Calculated properties

AlIrZrMg (space group F-43m)
functional: GGA-PBEsol
ΔEf: -0.6 eV per atom

ZnSbP (space group I212121)
functional: r²SCAN
ΔEf: -0.1 eV per atom

InGaY4Sb6 (space group Cm)
functional: r2SCAN+SOC
remark: doubtful: it includes the strain energy of another functional's geometry
ΔEf: -0.7 eV per atom

SnPb3O (space group Pm-3m)
functional: MACE-MPA-0 (machine-learned potential)
ΔEf: -0.4 eV per atom

Zn4SrS5 (space group C2/m)
functional: r²SCAN
ΔEf: -1.0 eV per atom

NiCu2Sn2 (space group P-6m2)
functional: GGA-PBEsol
ΔEf: -0.1 eV per atom

TiV2Rh9 (space group P-3m1)
functional: GAM
ΔEf: -0.4 eV per atom

Pd2AuCu (space group P4/mmm)
functional: HSE
ΔEf: -0.2 eV per atom

InCuY (space group P63/mmc)
functional: MACE-MPA-0 (machine-learned potential)
ΔEf: -0.4 eV per atom

Ca2LiPO (space group P4/mmm)
functional: GGA-PBEsol
ΔEf: -1.8 eV per atom

Y3MgO (space group Pm-3m)
functional: SCAN+rVV10
ΔEf: -1.4 eV per atom

CdBe3Se2Te2 (space group C2)
functional: TM
ΔEf: -0.5 eV per atom

CaGaPO (space group P3m1)
functional: MACE-MPA-0 (machine-learned potential)
ΔEf: -1.7 eV per atom

AlInS2 (space group Ima2)
functional: PET-MAD-S 1.6 (machine-learned potential)
ΔEf: -1.0 eV per atom

MoNaCl6 (space group R-3)
functional: LDA
ΔEf: -1.3 eV per atom

CaBaF2 (space group R-3m)
functional: r²SCAN
ΔEf: -3.1 eV per atom

Hg5S2Se3 (space group Imm2)
functional: PBEsol+D3
ΔEf: -0.3 eV per atom

HfLi2Cl6 (space group P-31m)
functional: r2SCAN+D3(BJ)
ΔEf: -2.2 eV per atom

AlCu3 (space group P4/mmm)
functional: TM
ΔEf: -0.2 eV per atom
experiment: AlCu3 (phase not stated): formation enthalpy = -16.8 kcal/mol, or -0.182 eV/atom (298 K)

Cd2HgZnS3Se (space group Pm)
functional: r²SCAN
ΔEf: -0.7 eV per atom

In4P3As (space group P3m1)
functional: SevenNet-l3i5+D3(BJ) (machine-learned potential)
ΔEf: -0.2 eV per atom

Fe2La2Si2C (space group C2/m)
functional: GGA-PBEsol
ΔEf: -0.6 eV per atom

Ga4InP5 (space group R3m)
functional: r²SCAN
ΔEf: -0.5 eV per atom

AlPd2Pt (space group P4/mmm)
functional: PET-MAD-S 1.6 (machine-learned potential)
ΔEf: -0.7 eV per atom